DFT results

Calculations on ordered Hf0.5Ti0.5O2 (P4/nbm) with PBE yield a mean high-frequency relative permittivity of 5.997, an isotropically averaged refractive index n(λ → ∞) of 2.449 and a birefringence (n_e − n_o) of 0.144. Measurements on Hf0.5Ti0.5O2 (orthorhombic, Pbcn) find a refractive index of 2.08 (film, at 550 nm, as deposited, XPS Hf:Ti 0.48:0.52). Calculations on AlInN4ScY (Pmm2) with PBEsol yield a mean high-frequency relative permittivity of 8.595 and an isotropically averaged refractive index n(λ → ∞) of 2.932.